Simulation summary

MgTiPt6 (space group P4/mmm) | LAK (remark: doubtful: it includes the strain energy of another functional's geometry) | E_f -0.78 eV/atom
ordered Hf₀.₅Ti₀.₅Te₂ (space group No. 2) | PET-OMat-S (machine-learned potential) (remark: doubtful: it includes the strain energy of another functional's geometry) | E_f -0.75 eV/atom
ordered TiSi₀.₅Ge₀.₅ (space group No. 26) | DFT (r2SCAN) | E_f -0.71 eV/atom
NbCu2Al6 (space group Fmmm) | MACE-MPA-0 (machine-learned potential) | E_f -0.15 eV/atom
Zr₂O (space group No. 164) | DFT (r2SCAN) | E_f -1.95 eV/atom
PbPt₂S₃Se₃ (space group No. 8) | rev-vdW-DF2 | E_f -0.33 eV/atom
InAl₄N₂As₃ (space group No. 160) | DFT (PBEsol) | E_f -0.35 eV/atom
CdSn5Te6 (space group C2/m) | DFT-LDA (remark: doubtful: it includes the strain energy of another functional's geometry) | E_f -0.24 eV/atom
ScSnN (space group No. 187) | rMS-RPBEl (remark: doubtful: it includes the strain energy of another functional's geometry) | E_f -0.65 eV/atom
TaNb₂WC₄ (space group No. 160) | DFT (r2SCAN) | E_f -0.48 eV/atom
Nb₇Sn (space group No. 139) | rev-vdW-DF2 | E_f 0.01 eV/atom
La2Co2ZnCd (space group P-3m1) | hybrid DFT (HSE06) (remark: doubtful: it includes the strain energy of another functional's geometry) | E_f 0.25 eV/atom